DFT results

| formula | case | method | remark | C_Q(¹⁷O) [MHz] |
|---|---|---|---|---|
| low-density non-crystalline InGaZnO4 (mass density 5.53 g/cm³) | O atom (bonded to 1 In, 1 Ga and 1 Zn; 3.86 Å from the defect) at an O vacancy (charge +2; the missing O was bonded to 1 In, 1 Ga and 1 Zn; nearest metals Zn at 2.4 Å, In at 2.5 Å, Ga at 2.7 Å, Zn at 3.0 Å and In at 3.2 Å) | HSE06 on r2SCAN geometries | such values missed their lab check; a learned potential made the glass | 5.01 |